LDA gives Au substituting for Ru in MnRu2As (space group Fm-3m) (1 in 16) a density of states within about 0.4 eV of the Fermi level of 0.758 states/eV per atom, a spin polarisation near the Fermi level of 38.70 %, a net spin moment of the cell of 29.55 μB and a largest spin moment on one atom of 3.237 μB.
r²SCAN predicts that C incorporated on the N sublattice (next to 3 Ga and 1 In) in InGa$_3$N$_2$As$_2$ (space group R3m, no. 160) (1 of 8 replaced) has a lattice constant a of 3.622 Å, a lattice constant c of 37.44 Å, a mean distance from the doped site to its 4 nearest neighbours of 2.119 Å and a change in volume per atom of -0.684 %.
HISS predicts that Ti$_2$Fe$_3$Pt$_4$ (001) (space group C2/m, no. 12) (film thickness 15.3 Å) has a net moment of 1.13 μB/atom.
MACE-MPA-0 (machine-learned potential) gives Ta3NbNi12 (space group Immm) an energy of formation of -0.34 eV/atom.
MACE-MPA-0 (machine-learned potential) gives SrNiCu$_2$ (space group R-3m, no. 166) a bulk modulus of 55 GPa.
r²SCAN gives Nb$_4$Mo$_2$Si$_3$Ge (space group Amm2, no. 38) a volume of 15.5 Å³/atom.
r²SCAN gives a neutral vacant Cu site (site 2 of 3) in Sr$_2$Cu$_4$AlGe$_3$ (space group P-4m2, no. 115) (30-atom cell, μ$_i$ = μ$_i$(pure element)) a defect formation energy of 1.09 eV.
r²SCAN+rVV10 gives Sb incorporated on the Mo sublattice in HfMoO$_4$ (space group I4$_1$/amd, no. 141) (1 of 4 replaced) a substitution energy of 2.62 eV.
PBEsol+DMFT predicts that a neutral O vacancy in ScNiNO (space group Pmmm) (32-atom cell) has a largest lasting moment of a d shell in the paramagnet of 1.787 μB and a largest instantaneous moment of a d shell of 1.868 μB.
WC gives YScO$_4$ (space group Cm, no. 8) a calculated widest gap near the Fermi level of 3.544 eV and a calculated gap between filled and empty levels of 3.544 eV.
SevenNet-l3i5 (machine-learned potential) gives a neutral H interstitial in Y4N2STe2 (space group C2/m) (27-atom cell, from the pure elements) a defect formation energy of 0.22 eV.
r²SCAN gives Al incorporated on the Cr sublattice in β-dichromium nitride (1 of 18 replaced) a lattice constant a of 4.744 Å, a lattice constant c of 4.398 Å and a change in volume per atom of 0.436 %.
PBEsol gives Zr$_2$AlN (space group P6$_3$/mmc, no. 194) a volume of 16.1 Å³/atom.
vdW-DF-cx gives a neutral V-on-Nb antisite in NbV2Ga2 (space group P4/mbm) (30-atom cell) a density of states within about 0.4 eV of the Fermi level of 0.635 states/eV per atom.
vdW-DF-C09 gives Sr$_3$YZn$_4$ (110) (space group P4/mmm, no. 123) (film thickness 5.3 Å) (remark: doubtful) a density of states within about 0.2 eV of the Fermi level of 0.688 states/eV per atom.
PET-OMAD-S+D3(BJ) (machine-learned potential) gives Te$_2$As$_2$S (space group C2/m, no. 12) a shear modulus (Hill average) of 26.50 GPa, a Young's modulus (Hill average) of 68.83 GPa and a Poisson's ratio (Hill average) of 0.299.
MS2 gives BaPdSe$_2$ (space group Cmcm, no. 63) (remark: doubtful: it includes the strain energy of another functional's geometry) an energy of formation of -1.25 eV/atom.
r²SCAN+rVV10 gives Sb incorporated on the Sn sublattice in La$_3$Pd$_2$NiSn$_3$ (space group P31m, no. 157) (1 of 9 replaced) a density of states within about 0.4 eV of the Fermi level of 0.439 states/eV per atom.
HSE06 gives P incorporated on the Si sublattice (site 2 of 5) in Ti$_2$Si$_5$C$_7$ (space group R3m, no. 160) (x_P = 20%) (remark: doubtful: the moment doesn't fit the electron count, so bands are partly filled on this k-mesh) a calculated widest gap near the Fermi level of 0.991 eV, a calculated gap between filled and empty levels of 0.000 eV, a net spin moment of the cell of 0.875 μB and a largest spin moment on one atom of 0.503 μB.
MACE-MPA-0 (machine-learned potential) gives CaCuBi (10-10) (space group P6$_3$mc, no. 186) (film thickness 8.0 Å) a surface energy of 0.76 J/m2.
HSE06 gives Mg$_3$Y$_3$CuSi$_2$ (10-10) (space group P-62m, no. 189) (film thickness 18.5 Å) a density of states within about 0.2 eV of the Fermi level of 0.321 states/eV per atom.
PBEsol gives orthorhombic strontium molybdate(IV) an energy of formation of -2.52 eV/atom. When SrMoO3 (Pm-3m) is measured, the formation enthalpy is -306 kcal/mol (298 K).
LDA predicts that Te incorporated on the S sublattice (site 2 of 3) in Ga$_6$Al$_2$Se$_5$S$_3$ (space group P3m1, no. 156) (1 of 9 replaced) (remark: doubtful: it includes the strain energy of another functional's geometry) has a substitution energy of 0.82 eV.
HSE06+D3(BJ) predicts that a neutral vacant Se site (site 7 of 7) in In$_4$Ga$_4$SSe$_7$ (space group P1, no. 1) (supercell of 32 atoms) has a calculated widest gap near the Fermi level of 0.972 eV and a calculated gap between filled and empty levels of 0.972 eV.
vdW-DF2 predicts that AgCu$_4$Al$_2$ (100) (space group I4/mmm, no. 139) (film thickness 6.0 Å) (remark: doubtful: it includes the strain energy of another functional's geometry) has a surface energy of 1.18 J/m2.
r²SCAN gives La$_2$NiSn$_4$ (010) (space group Amm2, no. 38) (film thickness 11.3 Å) a surface energy of 1.10 J/m2.
r²SCAN gives Ca$_5$Zn$_4$Ge (110) (space group P4/mmm, no. 123) (film thickness 5.1 Å) a density of states within about 0.2 eV of the Fermi level of 0.539 states/eV per atom.
r²SCAN gives a neutral vacant Au site (site 1 of 2) in Ba$_8$RhAu$_4$ (space group R-3m, no. 166) (supercell of 26 atoms) a mean outward shift of the defect site's first shell of neighbours of 0.129 Å and a largest shift of a host atom of 0.131 Å.
PBEsol predicts that a (110) thin film of CaLaZnIn (thickness ≈ 8 Å, Sr substituted for the outermost Ca) has a work function of 3.16 eV.
PBEsol gives Hf$_2$ZrN$_2$ (space group R3m, no. 160) an energy of formation of -1.51 eV/atom.
PBEsol gives Ti$_2$PtGe$_2$ (space group P4/mbm, no. 127) a bulk modulus of 164 GPa.
HSE06 gives Ba$_2$Hf$_3$O$_8$ (110) (space group C2/m, no. 12) (film thickness 11.4 Å) a calculated smallest direct gap of 5.052 eV.